Calculated properties

Ag2ZnIn2S5 [P3m1] (+4.5% biaxial strain in the (0001) plane) was studied in DFT-LDA, where its DOS within ~0.4 eV of E_F equals 0.367 states/eV per atom.